DFT results

rock-salt InN, (110)-oriented surface, 4.9 Å film; revPBE+D3(BJ); E_vac − E_F 4.46 eV
WSSe, sheet; HSE06; ionisation energy 5.76 eV
rock-salt BaS in Fm-3m, no. 225, N_S defect, 12.5% N; PBEsol; calculated largest E_g near the Fermi energy 1.222 eV; calculated E_LUMO − E_HOMO 0.000 eV; vs observed: undoped BaS (rock salt, Fm-3m): band gap 3.8 eV (indirect)
ordered Al1.5Ga1.5As2Bi in Cm, no. 8; PBE; calculated E_LUMO − E_HOMO 0.026 eV
Ir2Pd in I4/mmm, no. 139, Ag_Ir defect, 1 in 18; PW91 (remark: doubtful: it includes the strain energy of another functional's geometry); substitutional energy 1.12 eV
W4Se7S, Sb substituting for W (next to 6 Se) in a sheet, 8.33% Sb; PBEsol; thickness excluding van der Waals radii 3.370 Å; average distance from the dopant site to its 6 nearest neighbors 2.685 Å; relative change in area per atom 3.691 %
wurtzite MgO in P63mc, (11-20) surface, 9.9 Å film; PBEsol; conduction band minimum below the vacuum level 2.58 eV; vs observed: MgO (Fm-3m): electron affinity 1.2 eV
MnTiSb2 in P-3m1, no. 164; PBE; net magnetic moment μ 0.93 μ_B/atom
H4NF-I, (10-10)-oriented surface, 7.5 Å film; MACE-MPA-0 (machine-learned potential); specific surface energy 0.29 J m-2
BiSbTe3 in C2/m, no. 12, sheet, 1 layer; r²SCAN+rVV10; conduction band minimum below the vacuum level 4.21 eV
delta-TiH2, (111)-oriented surface, 12.8 Å film; PBE; E_vac − E_F 4.14 eV
SrPdPtAs2 in Cmme, no. 67, Ag_Pt defect, 1 in 6; PBEsol; electronic DOS in a window of about ±0.4 eV centered on the Fermi energy 0.452 states/eV per atom